According to DFT (r2SCAN), a hydrogen–lithium defect pair (H_i–Li_Al) in aluminum nitride (charge -1, C3v symmetry, atom: the defect's H, with 1 N and 1 Li as neighbours) has an on-site force constant along the stiffest axis (all other atoms fixed) of 44.8 eV/Å², an on-site IFC (intermediate axis, other atoms fixed) of 1.58 eV/Å², an on-site IFC (softest axis, other atoms fixed) of 1.56 eV/Å² and a H − D isotopic difference in harmonic zero-point vibrational energy (ZPVE) of 84 meV. At the PBEsol (partly with r2SCAN force constants) + T-matrix and Boltzmann transport level, an iodine-for-carbon substitution (I_C) in 3C-silicon carbide (charge +1, defect conc. 1E20 cm-3, w/o free-carrier scattering) (remark: the same calculation in r2SCAN missed its lab check on dopants that give free carriers; the defect's scattering is probably a little low; may not be converged in the phonon mesh; from a small supercell, whose images affect the defect strongly) shows a reduction in lattice thermal conductivity at 300 K of 66 % and a 1/κ_defective − 1/κ_pristine at 300 K of 4.1 m K/kW. According to r2SCAN on HSE06 geometries, a niobium–aluminum defect pair (Nb_Hf–Al_Hf) in monoclinic hafnium oxide in P2_1/c (charge +1, spin 1/2, about C1 symmetry, nucleus: O with 1 Al at 2.07 Å and 2 Hf at 2.28 to 2.32 Å, with the most spin) (remark: a lower, rearranged state exists; in a test radical the isotropic part was over 25% off the all-electron value) has a ¹⁷O A_iso of -95.1 MHz and an A_dip(¹⁷O) (A∥ = A_iso + 2A_dip) of -115 MHz. According to PBEsol on HSE06 geometries, F on O's site next to O on N's site in Si2N2O in Cmc21 (charge +1, spin 1/2, about C1 symmetry, nucleus: N with 3 Si at 1.70 to 1.74 Å, 3.16 Å from the atom with the most spin) (remark: this charge is never the stable one) has an isotropic ¹⁴N hfcc of 2.36 MHz, a ¹⁴N anisotropic hyperfine constant b (A∥ = a + 2b) of 0.42 MHz, a ¹⁴N NQCC of -2.26 MHz and a Voronoi atomic spin population ρ of 0.012 electrons. According to RPBE, the W-for-Sc substitution at the coincidence-type interphase boundary between (111)-oriented Al3Sc and (0001)-oriented Ti (A = 0.87 nm² per solute, coincidence lattice of 1:4 surface meshes, azimuthal rotation 0°, Ti strained by -1.6% and -1.6%) (remark: the same calculation in r2SCAN missed its lab check; an idealized interface, with no sites tried inside the Ti; the conductor would break within itself first) has a Rice-Wang strengthening energy per solute atom (positive = strengthening, negative = embrittling), solute remaining on the Al3Sc surface of 0.16 eV. According to rev-vdW-DF2//r2SCAN+rVV10, the reaction MoO2Cl2 → MoO2Cl* + Cl* (dissociative adsorption) on bare Ge(100), with buckled dimers (p(2×2)) (1.28 nm² cell) (remark: not checked against measurements; its electronic state is in doubt) has an overall reaction energy, from the separated reactants to the product of -1.56 eV. At the r2SCAN+rVV10 on rev-vdW-DF2 geometries level, an ordered monolayer of the amine C4H11N (R-NH2 → RNH2*, R = butyl) on bare RuO2(110) (5.1 molecules per nm², 2 per cell) (remark: not checked against measurements; r2SCAN+rVV10's magnetism here may be an artefact; without spin, though the layer may be magnetic) shows a SAM formation energy per molecule vs the unfunctionalized surface and gas-phase precursor (negative if exothermic) of -1.81 eV. At the PBEsol on HSE06 geometries level, a platinum-for-hafnium substitution (Pt_Hf) in ordered Hf0.5Zr0.5O2 in Pc (polar orthorhombic phase, Hf and Zr in alternate (001) planes, charge -3, spin 1/2, about C1 symmetry, nucleus: Hf with 7 O at 1.99 to 2.29 Å, 3.21 Å from the atom with the most spin) (remark: this charge is never the stable one) shows a Voronoi atomic spin population ρ of -0.003 electrons. At the HSE06 (partly with r2SCAN force constants) + T-matrix and Boltzmann transport level, Bi on Ga's site in beta-Ga2O3 in C2/m (octahedral Ga site, neutral, 1e20 defects/cm³, averaged over directions) (remark: the same calculation in r2SCAN missed its lab check; probably a little high, from the phonon mesh) shows a reduction in lattice thermal conductivity at 300 K of 32 % and a 1/κ_defective − 1/κ_pristine at 300 K of 30 m K/kW. At the r2SCAN+rVV10 level, the removal of one surface atom as CF(g) on diamond(100)-(2×1), with one H on each dimer atom, after replacing 4.0 H per nm² by F (1.01 nm² cell) (remark: not checked against measurements; an upper bound) shows an energy required for removal at the least strongly held site found, any ligands being taken from the surface of 9.21 eV. At the transition-state theory with Eckart tunneling on ωB97M-V//ωB97X-D3(BJ) level, the gas-phase ligand exchange Hf(N(CH3)2)4 + SiH2Cl2 → Hf(N(CH3)2)3Cl + SiH2ClN(CH3)2 (remark: not checked against measurements; a far lower saddle may exist; overstated, as the saddle lies below the reactants) shows a log10 of the high-pressure-limit rate constant (cm³ molecule⁻¹ s⁻¹) at 100 °C of -10.7, a log10 of the high-pressure-limit rate constant (cm³ molecule⁻¹ s⁻¹) at 200 °C of -11.9, a log10 of the high-pressure-limit rate constant (cm³ molecule⁻¹ s⁻¹) at 300 °C of -12.6 and a log10 of the high-pressure-limit rate constant (cm³ molecule⁻¹ s⁻¹) at 400 °C of -13.1. At the PBEsol ΔSCF on r2SCAN+rVV10 geometries level, a Cl atom (in ClH2Si; bonded to Si; accepting 2 H bonds from N) of the adsorbed product of the step N-H* + SiH2Cl2 → N-SiH2Cl* + HCl on NH/TiN(111) (1 ML, bulk-continuation N sites) (areal coverage of 1.08 per square nanometer) (remark: not checked against measurements; an idealized termination; the product may have lower forms; the hole is probably overscreened in this small cell) shows a Cl 2p3/2 binding energy shift relative to Cl bonded to Si in gas-phase SiH2Cl2 (work function of the adsorbate-free surface added) of -3.65 eV. According to rev-vdW-DF2, the band of the C-O stretch of CO bonded to Ru (the higher in wavenumber of 2 such; one mode per cell) at the reacting site after the step O-Ru(C5H5)(CO)2* + H2O → O-Ru(OH)(CO)2* + CpH (earlier: RuCpEt(CO)2 binds at O-H and loses Et as C2H6) on OH-terminated α-cristobalite SiO2(101) with 4.9 single Si-OH groups per nm² (1.6 nm² supercell) (remark: the product may have lower forms) has an average length of the bonds undergoing the stretching vibration of 1.155 angstrom. According to DFT (r2SCAN), an O atom (bonded to 1 In and 3 Zn; to 1 In and 2 Zn without the defect; 2.71 Å from the defect) at interstitial H (charge -1; as a hydroxyl; nearest metals Zn at 2.3 Å, Zn at 2.4 Å, Zn at 2.5 Å, In at 2.5 Å and Zn at 2.8 Å) in amorphous oxide with a metal composition of In:Ga:Zn = 5:1:6 (remark: not checked against measurements; a learned potential made the glass; it may ionize in a larger cell; metals trap two of the electrons, and in HSE06 such forms are almost never as stable as charge +1; without the cell's charged background, about 0.2 eV higher per unit of positive charge; with the core hole its sign may differ) has an initial-state O 1s core-level binding energy shift relative to the O average in the defect-free film of -0.37 eV and an initial-state contribution to the O 1s binding energy shift, referenced to the same atom with no defect present of -0.16 eV. At the binary-encounter-Bethe (BEB) theory on Hartree-Fock orbitals with an ωB97M-V threshold level, gaseous Y(OEt)3 (name: triethoxoyttrium) (remark: not checked against measurements) shows a Maxwellian electron-impact ionization rate coefficient at T_e = 2 eV of 5.2e-16 m³/s, a Maxwellian electron-impact ionization rate coefficient at T_e = 3 eV of 4.3e-15 m³/s, a Maxwellian electron-impact ionization rate coefficient at T_e = 5 eV of 2.9e-14 m³/s and a Maxwellian electron-impact ionization rate coefficient at T_e = 10 eV of 1.6e-13 m³/s. At the DFT (r2SCAN) level, Sc- and F-doped o-Hf0.5Zr0.5O2 (Pca2₁), Sc on 3.12% of cation sites and F on 1.56% of anion sites (cell and ions relaxed to zero stress, single Zr16Hf15ScO63F SQS cell) (remark: not checked against measurements) shows a bulk modulus K (VRH) of 212 GPa and an arithmetic mean of the Voigt and Reuss shear moduli of 111 GPa. According to r2SCAN+rVV10 + transition-state theory with a kT/h prefactor, an O vacancy near the interface of orthorhombic HfO2(100) on amorphous SiO2 (0.3 Å into the orthorhombic HfO2 from interface 1, total charge 0, reaction: the O vacancy + H2 → 2 H on its cations) (remark: one path at one site in one model; the bonds that change differ from those named; not checked against measurements) has a log10(k_f/s⁻¹) with zero-point energy correction at 125 °C of -4.1, a log10(k_f/s⁻¹) with zero-point energy correction at 400 °C of 3.1, a decadic logarithm of the ZPVE-corrected rate constant of the reverse reaction in s⁻¹ at 125 °C of -8.8 and a decadic logarithm of the ZPVE-corrected rate constant of the reverse reaction in s⁻¹ at 400 °C of 0.3. According to r2SCAN+rVV10, Zn-Ge co-doped wurtzite GaN with 25% Zn and 25% Ge on the cation sites (cell and ions relaxed to zero stress, single Ga24Zn12Ge12N48 SQS cell) has a mean q_B(Ga) of 1.67 e, a mean q_B(Zn) of 1.13 e, a mean q_B(Ge) of 2.06 e and a mean q_B(N) of -1.63 e. According to r2SCAN ΔSCF on HSE06 geometries, an O atom (bonded to 3 Hf at 1.97 to 2.26 Å; 5.7 Å into the amorphous HfO2 from the interface) in a stack of amorphous HfO2 on amorphous InGaZnO4 (remark: atoms' shifts narrowly missed their lab check; one small model of the interface) has an E_B − ⟨E_B⟩ for O 1s (average taken inside the amorphous HfO2) of -0.34 eV. At the r2SCAN+rVV10 level, the etch step (*Si)(*SiH)2Si• + Br2(g) → (*Si)(*SiH)2SiBr + Br(g) (the dangling bond taking Br from Br2) on Si(110):H (1 H per top Si) (1.25 nm² supercell) shows a d(Si–Br) of the new bond in the product of 2.26 angstrom. At the HSE06 ΔSCF on r2SCAN geometries level, a lithium–aluminum defect pair (Li_Mg–Al_Mg) in magnesium oxide (charge 0, atom: Li with 6 O at 2.13 to 2.18 Å, part of the defect) (remark: such values missed their lab check, which had only other elements) shows a Li 1s core-level shift with respect to Li_Mg in the -1 charge state of 0.38 eV. According to r2SCAN+rVV10, polar orthorhombic (Pca21) HfO2 with uncompensated vacancies on 3.12% of the O sites ((111) film at 0% biaxial strain, Hf32O62 cell, uniform polarization reversal through the tetragonal structure) (remark: this method missed its lab check; real films switch at far lower fields) has an intrinsic E_c from the steepest slope of the path (forward) of 19.4 MV/cm and an ideal coercive field from the steepest point of the switching energy profile, backward of 20.0 MV/cm. At the binary-encounter-Bethe (BEB) theory on G0W0 levels//ωB97X-D3(BJ) level, gaseous SbCl3(PH3) (name: trichloro(phosphine)antimony) (remark: not checked against measurements) shows an electron-impact total ionization cross section (TICS) at 70 eV of 20.1 Å², an electron-impact total ionization cross section (TICS) at 100 eV of 18.8 Å², an electron-impact total ionization cross section (TICS) at 200 eV of 14.0 Å², an electron-impact total ionization cross section (TICS) at 500 eV of 7.84 Å² and an electron-impact total ionization cross section (TICS) at 1000 eV of 4.65 Å². At the LAK with a full core hole on r2SCAN geometries level, an O atom (neighbours Zn at 1.91 Å (which has 4 O), Zn at 1.93 Å (4 O), Zn at 1.96 Å (4 O); 3.11 Å from the defect) at an O vacancy (charge +2; the missing O was bonded to 2 In and 2 Zn; nearest metals Zn at 1.8 Å, In at 2.6 Å, Zn at 2.6 Å, In at 2.7 Å and In at 3.4 Å) in amorphous oxide with a metal composition of In:Ga:Zn = 2:1:3 (smeared by 1 eV, energy axis anchored to the peak position measured for ZnO) (remark: such values missed their lab check; a learned potential made the glass; includes a lasting rearrangement of the glass) shows an O K-edge onset energy (σ = 0.25 Mb) of 531.33 eV, an E_centroid (O K-edge XAS, 528–548 eV) of 538.47 eV, an O K-edge NEXAFS peak position (1st of 3) of 533.2 eV, an E_peak (O K-edge XAS, 2nd of 3 peaks) of 536.0 eV and an E_peak (O K-edge absorption, peak 3 of 3) of 543.0 eV. At the r2SCAN with HSE06 band edges level, a silver-for-boron substitution (Ag_B) in cubic boron arsenide in F-43m (remark: a charge may not be stable; a further charge may be stable) shows a lowest stable charge state q of -2 e. At the hybrid DFT (HSE06) level, interstitial H near the a-La2O3/a-SiO2 interface (d = 4.2 Å from interface 1 into a-SiO2, bonding: 1 O (q = +1), 1 Si (q = -1)) (remark: one site in one model; not converged with the cell's size; its depth differs with its charge; this method missed its lab check; includes rebonding) shows a mass-weighted structural difference between the equilibrium geometries in charge states +1 and -1 of 18.5 amu^½ Å. According to DFT (r2SCAN), zinc diffusing interstitially in aluminum arsenide (path: the lowest for long-range travel, charge 0) (remark: a rival form or path lies close; not checked against measurements) has a diffusion barrier at -1.5% volume change under isotropic (hydrostatic) strain of 1.051 eV, a diffusion barrier at +1.5% volume change under isotropic (hydrostatic) strain of 1.007 eV, a migration energy at -2% biaxial strain in the (001) plane for the most favorable orientation of 1.034 eV, a migration energy at +2% biaxial strain in the (001) plane for the most favorable orientation of 0.967 eV, an E_m under [110] uniaxial stress at -1% strain (most favourable orientation) of 0.998 eV and an E_m under [110] uniaxial stress at +1% strain (most favourable orientation) of 0.974 eV. At the DFT (r2SCAN) level, an H atom (of a hydroxyl; nearest O at 0.994 and 1.68 Å; its O has Ga at 1.86 Å (which has 4 O), Ga at 1.88 Å (5 O)) at interstitial H (charge +1; as a hydroxyl; nearest metals Ga at 2.5 Å, Ga at 2.6 Å, Ga at 2.8 Å, Ga at 2.9 Å and In at 3.1 Å) in a-InGaO (In:Ga = 1:2) (remark: such values missed their lab check, which had only other elements; a learned potential made the glass; includes a lasting rearrangement of the glass) shows a C_Q (e²qQ/h) of ²H of 0.205 MHz and a quadrupole asymmetry parameter η of 0.08. According to r2SCAN with a full core hole, an O atom (neighbours Zn at 1.92 Å (which has 4 O), Zn at 2.01 Å (4 O), Zn at 2.07 Å (4 O), Zn at 2.12 Å (5 O)) in a-InZnO (In:Zn = 1:5) (pristine, quenched model 6, 1 eV broadening, energies calibrated against the measured ZnO peak) (remark: such values missed their lab check; a learned potential made the glass) has an O K-edge onset energy (σ = 0.25 Mb) of 531.94 eV, an E_centroid (O K-edge XAS, 528–548 eV) of 538.58 eV, an O K-edge NEXAFS peak position (1st of 3) of 534.2 eV, an E_peak (O K-edge XAS, 2nd of 3 peaks) of 538.0 eV and an E_peak (O K-edge absorption, peak 3 of 3) of 543.9 eV. According to RPBE//r2SCAN+rVV10, restructured a-Si3N4 with NH2 and NH groups after adsorption of 0.9 HCl molecules per nm² (surface unit cell of 1.16 nm²) (remark: a rebuilt layer, which a real surface needn't reach; one patch of a glass that a learned potential made; the starting surface has a lower form) has a ΔV_vac relative to the unmodified surface, referenced to the bulk-like potential in the slab interior of -0.08 eV. According to r2SCAN+rVV10 with HSE06 band edges, a potassium-for-molybdenum substitution (K_Mo) in 3R-molybdenum disulfide (remark: a charge may not be stable; a further charge may be stable) has a lowest stable charge state q of -3 e. At the DFT (r2SCAN) level, O on N's site with added H near the interface of Al2SiO5 on GaN(0001) (Al2SiO5/GaN interface 1, gallium-polar (0001) orientation of the GaN, 4.1 Å into the GaN) (remark: one site in one model; one charge is only metastable; its depth differs with its charge; the same calculation in HSE06 missed its lab check) shows an ε(+2/+1) − E_VBM, GaN of 2.86 eV.